Computed values

Calculations on a nanosheet of At1 La1 O1 [P4/nmm] (1 layer thick) with LAK (remark: doubtful: it includes the strain energy of another functional's geometry) yield a formation energy of -3.08 eV atom⁻¹.